Relaxed structures from a DFT study of these cases:
- an O vacancy with added 2 H near the interface of SiO2 on the polar faces of 4H-SiC
- an O vacancy near the interface of SiO2 on the polar faces of 4H-SiC

They can include metastable forms and reference structures, such as a clean host or a free molecule. Learned potentials proposed many of the starting structures, and made any amorphous part.

A periodic cell (C91H10O62Si120, charge +2), relaxed in r2SCAN:
283
Lattice="11.0972 0 0 -0.4268 11.089 0 -0.8096 0.6209 25.9901" pbc="T T T"
C 4.027 4.655 0.49
C 0.872 5.36 0.542
C 4.913 1.666 0.631
C 3.167 7.662 0.586
C 7.945 1.063 0.737
C 1.859 2.423 0.743
C 6.156 6.873 0.712
C 8.266 9.052 0.709
C 2.303 10.597 0.742
C 10.829 0.14 0.757
C 9.975 3.076 0.823
C 7.01 3.914 0.775
C 0.167 8.312 0.803
C 5.291 9.842 0.778
C 9.159 6.065 0.877
Si 2.692 5.882 1.104
Si 3.604 2.914 1.244
Si 6.576 2.196 1.349
Si 0.581 3.639 1.344
Si 5.719 5.151 1.313
Si 4.883 8.108 1.349
Si 1.881 8.857 1.337
Si 7.021 10.338 1.287
Si 1.44 0.695 1.385
Si 7.845 7.345 1.369
Si 9.965 9.527 1.397
Si 4.023 11.072 1.365
Si 9.601 1.371 1.534
Si 8.691 4.336 1.455
Si -0.252 6.618 1.47
C 2.721 5.87 3.07
C 6.579 2.167 3.228
C 3.603 2.921 3.153
C 0.601 3.654 3.22
C 5.708 5.128 3.194
C 7.865 7.336 3.239
C 4.865 8.093 3.212
C 1.894 8.83 3.215
C 7.022 10.332 3.194
C 4.02 11.06 3.233
C 1.453 0.696 3.25
C 9.585 1.407 3.345
C 8.709 4.364 3.297
C -0.235 6.596 3.297
C 9.987 9.544 3.262
Si 2.323 4.155 3.81
Si 4.425 6.36 3.815
Si 6.156 0.447 3.871
Si 3.17 1.2 3.863
Si 0.199 1.928 3.916
Si 8.275 2.645 3.919
Si 5.293 3.402 3.851
Si 10.426 4.866 3.906
Si 7.418 5.614 3.877
Si 1.485 7.097 3.852
Si 9.566 7.829 3.906
Si 6.58 8.589 3.85
Si 3.593 9.331 3.869
Si 0.607 10.051 3.887
Si 8.713 10.767 3.919
C 5.3 3.396 5.741
C 2.328 4.147 5.718
C 4.435 6.359 5.715
C 1.483 7.093 5.74
C 6.577 8.582 5.738
C 6.157 0.434 5.754
C 3.171 1.192 5.755
C 0.19 1.923 5.784
C 8.28 2.644 5.783
C 10.43 4.867 5.772
C 7.425 5.614 5.754
C 9.573 7.825 5.775
C 3.595 9.322 5.754
C 0.611 10.049 5.771
C 8.713 10.771 5.786
Si 1.469 0.689 6.41
Si 9.568 1.413 6.4
Si 6.57 2.152 6.394
Si 3.598 2.912 6.391
Si 0.629 3.649 6.39
Si 8.713 4.377 6.388
Si 5.712 5.128 6.37
Si 2.749 5.862 6.388
Si -0.227 6.596 6.383
Si 7.851 7.345 6.379
Si 4.87 8.083 6.377
Si 1.896 8.817 6.398
Si 10.001 9.549 6.414
Si 7.002 10.295 6.41
Si 4.024 11.044 6.399
C 5.713 5.127 8.247
C 7.852 7.348 8.246
C 1.467 0.687 8.293
C 9.569 1.407 8.264
C 6.569 2.142 8.267
C 3.601 2.902 8.285
C 0.635 3.645 8.262
C 8.72 4.373 8.256
C 2.748 5.857 8.28
C -0.222 6.598 8.252
C 4.875 8.078 8.266
C 1.896 8.812 8.281
C 10.002 9.551 8.289
C 7.004 10.295 8.293
C 4.023 11.036 8.289
Si 9.153 6.13 8.842
Si 7.864 0.933 8.929
Si 4.87 1.667 8.95
Si 1.899 2.416 8.935
Si 10.03 3.122 8.864
Si 6.981 3.874 8.851
Si 4.022 4.624 8.928
Si 1.043 5.362 8.923
Si 6.153 6.846 8.901
Si 3.178 7.581 8.926
Si 0.188 8.316 8.915
Si 8.287 9.061 8.917
Si 5.298 9.798 8.932
Si 2.32 10.538 8.925
Si -0.673 11.282 8.922
C 10.042 3.108 10.722
C 6.975 3.861 10.699
C 9.154 6.131 10.688
C 7.87 0.934 10.835
C 1.898 2.421 10.838
C 4.029 4.621 10.832
C 1.043 5.355 10.829
C 6.157 6.842 10.796
C 3.184 7.58 10.83
C 0.185 8.307 10.802
C 8.288 9.056 10.807
C 5.301 9.795 10.833
C 2.316 10.536 10.81
C -0.677 11.286 10.811
C 4.87 1.662 10.874
Si 8.723 4.367 11.121
Si 1.463 0.687 11.425
Si 5.762 5.104 11.406
Si -0.266 6.573 11.415
Si 7.873 7.311 11.406
Si 1.889 8.81 11.434
Si 10.005 9.554 11.414
Si 9.578 1.438 11.469
Si 6.596 2.175 11.465
Si 3.592 2.912 11.511
Si 0.595 3.633 11.471
Si 2.756 5.856 11.469
Si 4.893 8.071 11.478
Si 7.013 10.289 11.453
Si 4.011 11.008 11.488
C 8.73 4.347 12.844
C 1.469 0.685 13.283
C 5.807 5.088 13.288
C -0.292 6.542 13.316
C 7.894 7.279 13.303
C 1.873 8.804 13.31
C 10.009 9.567 13.285
C 7.016 10.284 13.34
C 9.576 1.461 13.448
C 6.611 2.181 13.4
C 0.558 3.634 13.427
C 2.776 5.867 13.375
C 4.913 8.062 13.422
C 4.01 10.987 13.408
C 3.576 2.928 13.473
Si 7.629 5.447 13.818
Si 8.347 2.887 13.901
Si 10.188 4.802 13.871
Si 4.546 6.306 13.94
Si 1.413 7.08 13.915
Si 9.59 7.823 13.868
Si 0.612 10.051 13.903
Si 8.722 10.786 13.949
Si 6.161 0.427 13.966
Si 3.158 1.155 13.975
Si 0.217 1.882 14.01
Si 5.34 3.417 13.977
Si 6.656 8.534 13.983
Si 3.552 9.223 14.047
Si 2.243 4.2 14.051
C 8.711 4.415 15.168
H 1.256 7.153 15.363
O 9.536 7.955 15.503
O 6.046 0.389 15.584
O 2.957 1.036 15.611
O 5.502 3.623 15.614
O 4.778 6.167 15.577
O 6.984 8.571 15.621
O 0.671 10.213 15.553
O 8.727 10.53 15.587
O 0.422 1.663 15.677
O 2.002 4.474 15.677
O 3.335 8.942 15.672
Si 8.484 9.017 16.149
Si 1.531 0.549 16.23
H 8.692 4.456 16.254
Si 5.184 4.915 16.533
Si 6.225 0.704 17.134
H 10.403 1.687 17.091
Si 2.408 5.133 17.101
O 2.434 6.746 17.127
Si 3.088 8.237 17.121
O 7.449 1.749 17.29
O 3.886 4.574 17.443
O 4.898 1.42 17.744
O 6.279 5.278 17.669
O 8.757 8.96 17.725
O 4.543 8.157 17.818
O 1.217 11.504 17.839
O 6.089 10.38 17.887
O 10.02 1.487 17.96
O 2.101 9.098 18.084
O 1.508 4.562 18.338
Si 8.599 2.1 18.356
O 8.721 3.721 18.52
O 8.952 6.453 18.678
Si 5.587 9.043 18.656
Si 8.4 7.962 18.935
Si 1.493 10.326 18.934
Si 4.588 2.183 19.133
O 6.794 8.051 19.087
O 3.013 2.538 19.256
Si 5.881 5.025 19.256
O 5.49 3.468 19.422
Si 8.688 5.047 19.442
Si 1.897 3.621 19.593
O 0.09 10.007 19.682
O 8.144 1.388 19.751
H 4.84 5.917 19.759
O 4.869 9.534 20.014
O 0.538 2.908 20.14
O 7.237 5.203 20.138
O 2.512 10.669 20.174
O 5 1.147 20.298
O 9.103 8.511 20.288
O 9.812 4.824 20.604
Si 4.064 10.755 20.668
Si -1.001 9.665 20.803
O 2.426 4.525 20.893
Si 8.63 1.1 21.249
Si -0.552 3.502 21.162
O 9.231 10.928 21.326
O 9.493 2.424 21.696
O 0.982 6.578 21.688
Si 1.596 5.128 22.111
O -0.205 8.998 22.104
O 7.333 0.905 22.214
O 4.474 10.678 22.242
O 0.34 4.11 22.461
Si 0.323 7.641 22.701
Si 5.602 11.503 23.069
H -0.862 4.218 23.528
O 2.419 5.509 23.528
O -0.685 6.849 23.674
H 2.061 6.801 23.701
O 1.658 7.797 23.76
O 5.238 1.562 23.877
O 4.073 3.715 24.157
O 9.574 4.473 24.249
O 2.604 1.626 24.347
O 9.796 2.029 24.293
O 4.985 6.064 24.274
O 6.805 8.185 24.337
O 4.134 8.404 24.302
O 2.311 10.163 24.268
O 8.713 10.373 24.328
O 6.15 10.595 24.281
O -0.015 11.245 24.319
Si 3.675 5.162 24.642
Si 4.069 2.221 24.743
Si 2.647 8.709 24.8
Si 5.399 7.535 24.853
Si 7.329 9.672 24.851
Si 1.472 11.377 24.903
Si 9.624 11.612 24.893
Si 10.046 6.002 24.992
Si 8.895 3.064 25.142
O 7.507 2.129 25.312
O 8.568 6.511 25.424
H 1.006 3.026 25.634
H 6.267 4.526 25.671
H -0.683 8.892 25.696
H 4.489 10.491 25.675

A periodic cell (C91H10O62Si120), relaxed in r2SCAN:
283
Lattice="11.0972 0 0 -0.4268 11.089 0 -0.8096 0.6209 25.9901" pbc="T T T"
C 4.013 4.651 0.5
C 4.911 1.653 0.648
C 0.893 5.411 0.619
C 3.155 7.657 0.561
C 1.836 2.428 0.73
C 9.906 3.072 0.708
C 6.157 6.86 0.745
C 8.248 9.054 0.746
C 2.285 10.607 0.749
C 10.813 0.15 0.77
C 7.886 0.987 0.84
C 6.988 3.895 0.798
C 5.278 9.832 0.815
C 9.177 6.081 0.877
C 0.148 8.333 0.853
Si 2.674 5.882 1.115
Si 3.581 2.909 1.229
Si 0.501 3.637 1.257
Si 5.71 5.133 1.319
Si 4.871 8.096 1.349
Si 1.866 8.863 1.329
Si 1.408 0.708 1.375
Si 6.566 2.177 1.394
Si 8.707 4.322 1.398
Si 7.856 7.337 1.382
Si 9.953 9.55 1.409
Si 7 10.319 1.361
Si 4.007 11.069 1.371
Si 9.586 1.417 1.46
Si -0.252 6.629 1.512
C 2.723 5.876 3.091
C 3.587 2.92 3.155
C 0.577 3.654 3.192
C 5.696 5.126 3.21
C 4.852 8.088 3.225
C 1.891 8.833 3.223
C 4.007 11.059 3.249
C 1.44 0.701 3.255
C 9.568 1.416 3.322
C 6.556 2.172 3.272
C 8.699 4.372 3.281
C -0.243 6.607 3.339
C 7.857 7.335 3.262
C 9.973 9.553 3.285
C 7.002 10.313 3.253
Si 2.296 4.153 3.785
Si 4.416 6.356 3.822
Si 6.142 0.447 3.886
Si 3.153 1.203 3.857
Si 0.173 1.938 3.891
Si 8.273 2.651 3.902
Si 5.275 3.404 3.858
Si 10.413 4.862 3.891
Si 7.415 5.607 3.87
Si 1.481 7.1 3.858
Si 9.557 7.836 3.917
Si 6.569 8.58 3.868
Si 3.584 9.33 3.871
Si 0.596 10.057 3.88
Si 8.702 10.785 3.915
C 2.316 4.147 5.715
C 4.43 6.359 5.73
C 6.146 0.433 5.774
C 3.163 1.192 5.761
C 0.18 1.924 5.781
C 8.274 2.647 5.785
C 5.286 3.399 5.756
C 10.422 4.866 5.774
C 7.419 5.612 5.762
C 1.479 7.095 5.753
C 9.563 7.829 5.793
C 6.568 8.575 5.76
C 3.589 9.322 5.766
C 0.605 10.05 5.777
C 8.705 10.777 5.796
Si 1.459 0.693 6.4
Si 9.562 1.417 6.393
Si 6.564 2.155 6.389
Si 3.586 2.914 6.385
Si 0.619 3.648 6.379
Si 8.708 4.376 6.382
Si 5.707 5.128 6.37
Si 2.741 5.859 6.382
Si -0.234 6.595 6.377
Si 7.845 7.341 6.382
Si 4.862 8.081 6.382
Si 1.89 8.818 6.396
Si 9.993 9.554 6.411
Si 6.997 10.294 6.409
Si 4.015 11.045 6.399
C 1.462 0.687 8.295
C 9.565 1.408 8.268
C 6.567 2.143 8.273
C 3.596 2.902 8.289
C 0.63 3.643 8.262
C 8.718 4.373 8.261
C 5.712 5.127 8.255
C 2.745 5.855 8.284
C -0.225 6.596 8.256
C 7.849 7.346 8.256
C 4.871 8.077 8.277
C 1.893 8.813 8.287
C 9.999 9.552 8.296
C 7.001 10.294 8.301
C 4.018 11.036 8.296
Si 9.151 6.127 8.841
Si 7.863 0.933 8.927
Si 4.868 1.668 8.944
Si 1.895 2.416 8.929
Si 10.027 3.121 8.861
Si 6.98 3.873 8.85
Si 4.02 4.623 8.924
Si 1.041 5.36 8.917
Si 6.151 6.845 8.902
Si 3.174 7.58 8.924
Si 0.185 8.316 8.912
Si 8.285 9.06 8.917
Si 5.295 9.798 8.931
Si 2.315 10.539 8.922
Si -0.677 11.283 8.919
C 10.044 3.105 10.725
C 6.978 3.859 10.703
C 9.155 6.128 10.691
C 7.871 0.932 10.841
C 1.899 2.42 10.838
C 4.031 4.621 10.832
C 1.045 5.353 10.829
C 6.159 6.839 10.799
C 3.185 7.579 10.831
C 0.186 8.306 10.805
C 8.29 9.055 10.813
C 5.303 9.794 10.837
C 2.317 10.535 10.812
C -0.676 11.285 10.814
C 4.872 1.662 10.874
Si 8.725 4.363 11.12
Si 1.465 0.686 11.421
Si 5.764 5.102 11.403
Si -0.263 6.57 11.41
Si 7.876 7.308 11.403
Si 1.89 8.81 11.432
Si 10.007 9.553 11.414
Si 9.58 1.434 11.471
Si 6.598 2.172 11.465
Si 3.595 2.912 11.504
Si 0.597 3.632 11.466
Si 2.759 5.855 11.463
Si 4.895 8.069 11.474
Si 7.016 10.287 11.456
Si 4.014 11.008 11.483
C 8.735 4.341 12.846
C 1.474 0.685 13.28
C 5.813 5.084 13.286
C -0.285 6.538 13.312
C 7.9 7.275 13.3
C 1.879 8.803 13.31
C 10.016 9.564 13.287
C 7.022 10.28 13.347
C 6.616 2.178 13.404
C 0.563 3.632 13.422
C 2.784 5.867 13.37
C 4.92 8.059 13.418
C 4.017 10.986 13.402
C 9.581 1.455 13.459
C 3.583 2.927 13.463
Si 7.634 5.443 13.818
Si 8.352 2.883 13.906
Si 10.194 4.798 13.87
Si 4.556 6.304 13.938
Si 1.42 7.078 13.911
Si 9.597 7.817 13.862
Si 0.62 10.052 13.902
Si 6.165 0.424 13.971
Si 3.166 1.156 13.963
Si 0.225 1.882 14.009
Si 5.345 3.416 13.977
Si 2.252 4.199 14.038
Si 6.663 8.527 13.982
Si 3.562 9.223 14.039
Si 8.728 10.776 13.962
C 8.717 4.413 15.172
H 1.259 7.152 15.358
O 9.547 7.935 15.495
O 6.041 0.383 15.586
O 2.974 1.045 15.598
O 5.505 3.622 15.613
O 4.805 6.169 15.571
O 6.992 8.547 15.619
O 0.685 10.223 15.551
O 8.733 10.5 15.598
O 0.44 1.671 15.673
O 2.025 4.477 15.656
O 3.361 8.949 15.663
Si 1.551 0.56 16.225
Si 8.492 8.983 16.158
H 8.698 4.453 16.258
Si 5.203 4.918 16.538
Si 6.232 0.678 17.144
H 10.398 1.676 17.096
Si 2.421 5.139 17.083
O 2.458 6.753 17.095
Si 3.124 8.236 17.112
O 7.438 1.741 17.293
O 3.898 4.587 17.434
O 6.304 5.27 17.668
O 8.772 8.876 17.726
O 1.693 0.431 17.825
O 4.891 1.349 17.773
O 4.584 8.133 17.795
O 9.994 1.402 17.933
O 6.14 10.34 17.856
O 2.139 9.105 18.062
O 1.493 4.569 18.277
Si 8.598 2.044 18.376
O 8.743 3.659 18.551
Si 5.624 9.019 18.648
O 8.975 6.367 18.712
Si 1.504 10.323 18.913
Si 8.434 7.883 18.954
Si 4.582 2.165 19.142
O 6.823 8.026 19.108
O 3.032 2.599 19.239
Si 5.928 4.979 19.26
O 5.546 3.416 19.367
Si 8.742 4.965 19.513
Si 1.878 3.661 19.571
O 0.06 10.012 19.565
O 8.127 1.29 19.735
H 4.876 5.855 19.767
O 0.533 2.88 20.024
O 4.865 9.541 19.962
O 7.267 5.147 20.159
O 2.497 10.635 20.176
O 4.948 1.143 20.331
O 9.183 8.42 20.279
O 9.845 4.716 20.671
Si 4.053 10.73 20.673
O 2.374 4.653 20.804
Si -0.946 9.617 20.755
Si 8.637 1.007 21.24
Si -0.478 3.381 21.202
O 9.21 10.812 21.287
O 9.555 2.28 21.635
O 0.757 6.439 21.883
O -0.006 9.027 21.964
Si 1.552 5.032 22.15
O 7.32 0.817 22.174
O 4.488 10.591 22.225
O 0.558 3.795 22.395
Si 0.447 7.743 22.769
Si 5.602 11.445 23.065
H 2.37 6.892 23.422
O 2.473 5.437 23.483
O 2.023 7.862 23.462
O 5.174 1.502 23.793
H 9.255 4.597 23.894
O 10.165 5.071 23.943
O -0.401 7.562 24.104
O 4.188 3.72 24.222
O 9.496 1.99 24.282
O 4.9 6.153 24.266
O 2.193 10.16 24.266
O 6.163 10.565 24.28
O -0.059 11.409 24.319
O 2.625 1.643 24.369
O 6.834 8.169 24.377
O 4.238 8.58 24.402
O 8.742 10.336 24.376
Si 3.668 5.152 24.646
Si 4.106 2.209 24.753
Si 8.362 3.116 24.833
Si 2.693 8.744 24.774
Si 9.975 0.6 24.897
Si 5.414 7.566 24.893
Si 7.35 9.665 24.883
Si 1.425 11.424 24.908
Si -0.881 6.262 24.995
O 7.223 1.95 25.42
O 8.683 6.647 25.444
H 0.968 3.02 25.621
H 6.246 4.479 25.691
H 4.518 10.499 25.716
H -0.713 8.915 25.751

A periodic cell (C91H10O62Si120), relaxed in r2SCAN:
283
Lattice="11.0972 0 0 -0.4268 11.089 0 -0.8096 0.6209 25.9901" pbc="T T T"
C 4.004 4.604 0.507
C 4.889 1.618 0.606
C 0.844 5.244 0.622
C 3.13 7.592 0.615
C 1.843 2.341 0.75
C 6.13 6.815 0.714
C 8.241 8.993 0.715
C 10.813 0.058 0.771
C 7.923 0.996 0.751
C 6.995 3.854 0.776
C 9.17 6.018 0.828
C 0.154 8.236 0.828
C 5.271 9.777 0.787
C 2.282 10.539 0.758
C 9.975 2.97 0.859
Si 2.636 5.797 1.112
Si 3.511 2.832 1.205
Si 6.552 2.137 1.337
Si 0.611 3.505 1.34
Si 5.696 5.086 1.311
Si 7.839 7.274 1.347
Si 4.848 8.045 1.347
Si 1.858 8.803 1.347
Si 6.999 10.285 1.292
Si 3.998 11.022 1.346
Si 1.436 0.692 1.359
Si 8.708 4.264 1.407
Si 9.958 9.457 1.398
Si 9.594 1.3 1.533
Si -0.251 6.523 1.465
C 2.707 5.81 3.092
C 6.563 2.117 3.229
C 3.601 2.87 3.162
C 5.696 5.076 3.199
C 7.852 7.28 3.231
C 4.848 8.037 3.219
C 1.879 8.775 3.232
C 7.005 10.275 3.204
C 4.007 11.011 3.23
C 1.434 0.625 3.265
C 0.583 3.587 3.256
C 8.702 4.32 3.275
C -0.249 6.539 3.311
C 9.97 9.483 3.273
C 9.571 1.341 3.358
Si 3.149 1.154 3.847
Si 5.276 3.349 3.842
Si 2.306 4.088 3.805
Si 4.406 6.303 3.809
Si 1.47 7.039 3.85
Si 6.566 8.533 3.838
Si 6.14 0.399 3.86
Si 0.19 1.869 3.915
Si 8.269 2.595 3.894
Si 10.421 4.806 3.897
Si 7.41 5.559 3.858
Si 9.557 7.768 3.897
Si 3.578 9.283 3.86
Si 0.593 10 3.884
Si 8.7 10.712 3.916
C 5.294 3.354 5.747
C 2.321 4.101 5.729
C 4.427 6.314 5.72
C 1.474 7.047 5.748
C 6.568 8.536 5.738
C 6.148 0.391 5.755
C 3.162 1.146 5.758
C 0.179 1.872 5.797
C 8.273 2.604 5.776
C 10.417 4.823 5.779
C 7.418 5.57 5.75
C 9.561 7.779 5.779
C 3.586 9.28 5.757
C 0.598 9.999 5.782
C 8.702 10.723 5.793
Si 1.46 0.643 6.401
Si 9.56 1.37 6.389
Si 6.564 2.113 6.381
Si 3.591 2.869 6.38
Si 0.619 3.604 6.379
Si 8.706 4.335 6.377
Si 5.706 5.085 6.359
Si 2.74 5.816 6.38
Si -0.237 6.551 6.374
Si 7.843 7.301 6.369
Si 4.861 8.04 6.366
Si 1.886 8.772 6.39
Si 9.991 9.503 6.407
Si 6.993 10.251 6.399
Si 4.014 11.003 6.388
C 5.71 5.094 8.246
C 7.846 7.314 8.246
C 1.463 0.652 8.295
C 9.561 1.373 8.264
C 6.566 2.108 8.266
C 3.598 2.868 8.285
C 0.628 3.611 8.262
C 8.714 4.34 8.257
C 2.743 5.824 8.281
C -0.228 6.565 8.254
C 4.87 8.044 8.266
C 1.892 8.778 8.283
C 9.996 9.516 8.293
C 6.998 10.26 8.293
C 4.019 11.002 8.288
Si 6.977 3.841 8.843
Si 9.148 6.097 8.835
Si 7.859 0.9 8.92
Si 4.867 1.635 8.938
Si 1.895 2.385 8.923
Si 10.024 3.09 8.855
Si 4.019 4.593 8.916
Si 1.038 5.33 8.913
Si 6.149 6.814 8.892
Si 3.174 7.549 8.918
Si 0.185 8.284 8.909
Si 8.282 9.029 8.912
Si 5.294 9.766 8.922
Si 2.317 10.506 8.917
Si -0.679 11.249 8.912
C 10.04 3.084 10.719
C 6.975 3.837 10.697
C 9.153 6.109 10.687
C 7.868 0.91 10.834
C 1.898 2.4 10.831
C 4.029 4.602 10.825
C 1.042 5.334 10.825
C 6.158 6.819 10.793
C 3.184 7.558 10.827
C 0.186 8.285 10.804
C 8.287 9.034 10.811
C 5.302 9.771 10.829
C 2.318 10.513 10.808
C -0.678 11.263 10.807
C 4.871 1.64 10.869
Si 8.722 4.344 11.114
Si 1.463 0.666 11.409
Si 5.762 5.083 11.397
Si -0.265 6.552 11.409
Si 7.873 7.289 11.401
Si 1.89 8.79 11.429
Si 10.006 9.533 11.41
Si 9.577 1.415 11.459
Si 6.596 2.153 11.457
Si 3.593 2.896 11.493
Si 0.596 3.614 11.457
Si 2.756 5.836 11.457
Si 4.895 8.05 11.468
Si 7.011 10.269 11.451
Si 4.016 10.987 11.476
C 8.733 4.333 12.84
C 1.474 0.675 13.266
C 5.811 5.076 13.282
C -0.288 6.529 13.317
C 7.897 7.265 13.303
C 1.878 8.793 13.311
C 10.016 9.554 13.286
C 7.017 10.274 13.345
C 9.579 1.447 13.442
C 6.614 2.17 13.397
C 0.562 3.626 13.413
C 2.78 5.857 13.365
C 4.918 8.049 13.413
C 4.02 10.975 13.397
C 3.582 2.924 13.452
Si 7.632 5.433 13.814
Si 3.17 1.152 13.934
Si 8.351 2.873 13.896
Si 10.191 4.788 13.864
Si 4.549 6.295 13.93
Si 1.42 7.069 13.911
Si 9.594 7.81 13.868
Si 0.62 10.047 13.9
Si 8.727 10.773 13.947
Si 6.163 0.422 13.976
Si 0.223 1.877 13.988
Si 5.342 3.409 13.969
Si 2.246 4.194 14.04
Si 6.659 8.521 13.981
Si 3.562 9.214 14.036
C 8.715 4.399 15.165
H 1.271 7.142 15.361
O 9.536 7.944 15.502
O 0.696 10.241 15.549
O 6.039 0.427 15.598
O 2.99 1.065 15.565
O 5.498 3.62 15.607
O 4.781 6.163 15.566
O 6.985 8.562 15.619
O 8.731 10.519 15.583
O 0.441 1.686 15.651
O 2.004 4.495 15.662
O 3.37 8.945 15.662
Si 8.484 9.007 16.15
Si 1.568 0.592 16.192
H 8.697 4.441 16.251
Si 5.182 4.913 16.529
H 10.381 1.758 17.073
Si 2.407 5.152 17.093
O 2.471 6.77 17.128
Si 3.132 8.26 17.124
Si 6.2 0.76 17.154
O 7.42 1.808 17.315
O 3.878 4.572 17.429
O 6.271 5.294 17.661
O 8.755 8.961 17.72
O 1.769 0.521 17.783
O 4.862 1.468 17.763
O 4.59 8.183 17.821
O 9.997 1.544 17.936
O 6.078 10.433 17.9
O 2.146 9.156 18.051
O 1.479 4.597 18.304
Si 8.585 2.149 18.381
O 8.701 3.769 18.561
O 8.946 6.488 18.741
Si 5.601 9.095 18.686
Si 1.526 10.409 18.868
Si 8.44 8.014 18.985
Si 4.548 2.237 19.159
O 6.831 8.149 19.163
O 2.992 2.651 19.329
Si 5.872 5.055 19.254
O 5.492 3.498 19.421
O 0.025 10.191 19.413
Si 8.681 5.081 19.513
Si 1.839 3.723 19.627
H 4.816 5.949 19.722
O 8.143 1.404 19.757
O 4.83 9.579 20.009
O 0.489 2.995 20.156
O 7.205 5.254 20.154
O 2.485 10.714 20.157
O 4.96 1.19 20.31
O 9.232 8.59 20.272
O 9.774 4.855 20.681
Si -0.876 9.806 20.681
Si 4.031 10.796 20.687
O 2.331 4.743 20.85
Si 8.638 1.121 21.263
Si -0.567 3.547 21.273
O 9.277 10.975 21.288
O 9.468 2.443 21.711
O 0.763 6.667 21.799
O 0.232 9.295 21.781
Si 1.468 5.242 22.113
O 7.329 0.872 22.2
O 4.458 10.703 22.247
O 0.395 4.1 22.482
Si 0.256 7.953 22.659
Si 5.591 11.528 23.086
O 9.868 7.856 23.284
H 9.433 8.711 23.422
O 2.393 5.645 23.515
H 1.986 6.603 23.738
O 5.226 1.622 23.838
H -0.195 5.978 23.89
O 1.403 7.857 23.871
O 3.878 3.69 24.098
O 2.587 1.534 24.291
O 9.715 1.912 24.284
O 9.183 4.405 24.317
O 4.992 5.965 24.297
O 4.001 8.231 24.288
O 6.703 8.172 24.323
O 2.366 10.138 24.333
O 8.686 10.272 24.321
O 6.122 10.604 24.292
O -0.04 11.116 24.339
Si 4 2.2 24.714
Si 3.635 5.136 24.676
Si 2.531 8.633 24.814
Si 5.329 7.468 24.856
Si 7.27 9.633 24.866
Si 1.448 11.328 24.92
Si 9.605 11.545 24.909
Si 10.014 5.701 24.987
Si 8.862 3.025 25.12
O 7.461 2.075 25.346
O 8.721 6.667 25.388
H 6.245 4.464 25.671
H -0.689 8.79 25.724
H 4.457 10.422 25.686
